At the harmonic transition-state theory on r2SCAN+rVV10//rev-vdW-DF2 level, the dissociation of adsorbed CCCHCHCO into adsorbed CCHCHCC and O on Rh(100) (remark: the same calculation in rev-vdW-DF2 missed its lab check on barriers) shows a log10 k_fwd (s⁻¹) at 200 °C of 0.0, a log10 k_fwd (s⁻¹) at 300 °C of 2.2, a log10 k_fwd (s⁻¹) at 400 °C of 3.8 and a log10 of the reverse rate coefficient in s⁻¹ per surface site at 300 °C, for unit coverages of the reacting species of 5.0. According to harmonic transition-state theory on RPBE//rev-vdW-DF2, the reaction Ru(hfac)2(CO)2* → Ru(hfac)(CO)2* + hfac* on Ru(0001) precovered with 23.9 B per nm² (1.59 nm² cell, hfac: hexafluoroacetylacetonate) (remark: the surface itself rearranges; the search may have missed a lower arrangement of the layer; only an estimate, as no saddle converged; may be too fast, as any rise to the separated fragments isn't counted; the reactant is unbound in this method, so this means little) has a log10 k_fwd (s⁻¹) at 200 °C of 1.6, a log10 k_fwd (s⁻¹) at 300 °C of 3.8 and a log10 k_fwd (s⁻¹) at 400 °C of 5.4. According to harmonic transition-state theory on r2SCAN+rVV10//rev-vdW-DF2, the bond-breaking step CF3C(O)O* → CF2C(O)O* + F* on oxygen-precovered iridium (111), 5.8 O nm⁻² (1.03 nm² cell) (remark: the same calculation in rev-vdW-DF2 missed its lab check on clean surfaces' barriers) has a log10 k_fwd (s⁻¹) at 200 °C of -10.0, a log10 k_fwd (s⁻¹) at 300 °C of -6.0, a log10 k_fwd (s⁻¹) at 400 °C of -3.1 and a log10 of the reverse rate coefficient in s⁻¹ per surface site at 300 °C, for unit coverages of the reacting species of -1.9.